Calculated properties

NaLaZr<sub>2</sub>O<sub>6</sub> (I-42m), lattice fixed to that of NaLaRu<sub>2</sub>O<sub>6</sub> by DFT-PBE -> theoretical lowest direct band-gap energy E<sub>dir</sub> 3.864 eV